According to r²SCAN, La3Rh7Pd2(10-14) in No. 166 has a vacuum work function of 3.3 eV.

According to r2SCAN+rVV10, Sc3AuO(110) in No. 74 has a vacuum work function of 4.2 eV.